Calculated properties

According to r²SCAN, CdInGaSe4 (space group I-4) (-4.5% biaxial strain in the (110) plane, other dimensions held) has a conduction-band effective mass of 0.15 m₀.
At the r²SCAN level, MgScSe2I (space group I-4m2) (at 4.5 GPa) shows a cell parameter a of 4.128 Å, a density of 4.337 g/cm3, an average nearest-neighbour interatomic distance of 2.603 Å, a minimum first-shell distance around Mg of 2.529 Å, a maximum distance from Mg to its first-shell neighbors of 2.529 Å and a volumetric change of -8.581 %.
At the PBE+D3(BJ) level, PtS2 (space group P-3m1) (-1% uniaxial strain along [11-20]) shows a minimum optical phonon frequency ω_min at the Γ point (imaginary modes negative) of 294.0 cm-1.
According to GW (G0W0 from PBE), 3R-WS2 (space group R3m) has a computed electronic band gap of 1.4 eV. When it is measured, the optical gap is 2.07 eV (3R).